First-principles data

r2SCAN run on alpha-aluminium oxide, vanadium interstitial defect, ground-state configuration along the migration path (remark: the supercell may bias an open shell's anisotropy; not checked against measurements) finished: P_min (q = +2, E_F at VBM), lowest principal value of the elastic dipole tensor P_ij (P > 0 for expansion) = 12.2 eV, elastic dipole tensor, middle principal component, q = +2, E_F at VBM, positive if the defect expands the lattice = 12.2 eV, largest eigenvalue of the defect force-dipole tensor at charge +2, with the Fermi level at the valence band edge (positive when the defect expands the lattice) = 42.3 eV